## WO3 (Cmcm), +2.4% biaxial strain in the (010) plane, other dimensions held
HSE06@PBE results
calculated bandgap energy: 2.9 eV
lab value: unstrained WO3 (γ, monoclinic I): band gap 2.6 eV (298 K)